Simulation summary

| compound | symmetry | system | functional | remark | result |
|---|---|---|---|---|---|
| monoclinic HfO₂ | P2₁/c, no. 14 | N_O, 3-fold Hf-coordinated O site, mean distance 2.08 Å, total magnetic moment 1 μB for q = +4 and 0 μB for q = +3, metastable configuration for q = +3 | DFT (r2SCAN) | it has rearranged away from the named sites; one charge is never the lowest (negative U); the host also self-traps holes; such energies were too low in their lab check | Franck-Condon photoionization energy for hole release from charge +4 2.54 eV |
| A-type La₂O₃ | - | Mn_La, μ_tot(q = +3) = 1 μB, μ_tot(q = +2) = 2 μB | DD-r2SCAN | the spin is unsure; may be a broken-symmetry spin state; the host also self-traps holes; such values missed their lab check | Franck-Condon photoionization energy for hole release from charge +3 2.22 eV |
| α-quartz SiO₂ | - | Feᵢ, M_tot = 3 μ_B at q = +1, M_tot = 4 μ_B at q = 0, metastable state at q = +1 | hybrid DFT (HSE06) | such energies were too low in their lab check | vertical photoionisation energy for electron release from charge state 0 5.17 eV; vertical PL energy, valence band hole captured by the defect at q = 0 2.66 eV |
| monoclinic ZrO₂ | - | Ca_Zr, μ_tot(q = -1) = 1 μB, μ_tot(q = -2) = 0 μB | DD-r2SCAN | one charge is never the lowest (negative U); the host also self-traps holes; such values missed their lab check | Franck-Condon photoionization energy for hole release from charge -1 2.71 eV |